We ran r²SCAN on the 9 non-hydroxyl O atoms (those within 4 Å of the defect) at interstitial H (charge +1; as a hydroxyl; nearest metals Ga at 2.3 Å, Zn at 2.6 Å, Zn at 2.9 Å, Zn at 3.6 Å and Zn at 3.6 Å) in low-density amorphous InGaZnO4 (5.53 g/cm³) (remark: not checked against measurements; a learned potential made the glass; includes a lasting rearrangement of the glass; without the cell's charged background, about 0.2 eV higher per unit of positive charge) and found that its mean initial-state O 1s binding-energy shift (relative to the same atoms without the defect) is 0.10 eV.